DFT (PBEsol) run on CaMg2 (space group Fd-3m) finished: D_calc = 1.78 g/cm³, Fermi-level density of states = 0.69 per eV per atom
r2SCAN's bands fitted to HSE06's (with spin-orbit coupling) run on Zn2BiSb3 (space group P4_1), temperature: 900, bands: hse06, doping: 19 finished: HSE06+SOC band gap of the bands used (negative for band overlap) = 1.04 eV
r2SCAN meta-GGA run on FeAlGe (space group I4mm) finished: width of the hyperbolic energy window = 0.20 eV, C* (CIE L*C*h) = 1, CIELAB lightness = 77, a* value = 0.00, b* (yellowness/blueness) = -1, minimum plasma energy over polarizations = 1.76 eV
r2SCAN+U run on Cs2CuAuO2 (space group P4_2/mnm) finished: enthalpy of formation = -1.1 eV atom⁻¹
r2SCAN meta-GGA run on Zr6RuOs2 (space group I4/mcm) finished: magnetization M = 0.0 μB per atom
r2SCAN+rVV10 run on PdO2 (space group Pnnm) finished: enthalpy of formation = -0.5 eV atom⁻¹
r2SCANh run on CsCdAuTe2 (space group Cccm) finished: static dielectric constant = 11
r2SCAN+U run on Y2Cu(SO4)2(TeO3)2 (space group P-1) finished: maximum local magnetic moment = 0.72 μB, net magnetization = 0.00 T, energy by which FM order is favored over the best competing order = -2 meV per magnetic atom
r2SCAN meta-GGA run on Ti4TaN5 (space group I4/m) finished: ω_log (r2SCAN) = 27.2 meV, λ_L (clean limit, r2SCAN) = 38 nm, clean-limit coherence length (r2SCAN) = 30 nm, relative spread of the superconducting gap Δ_k across the Fermi surface in r2SCAN = 35 %, λ_ep⟨(ħω)²⟩ with the r²SCAN functional = 1184 meV²
r2SCAN+rVV10 run on Bi2Sb (space group Imma) finished: calculated bandgap energy = 0.0 eV
HSEsol run on YZr2Pt2AuSb4 (space group Cc) finished: average volume per atom = 21 Å³/atom
DFT (PBEsol) run on YZrRu (space group Pnma) finished: shear modulus of elasticity = 29 GPa, E = 81 GPa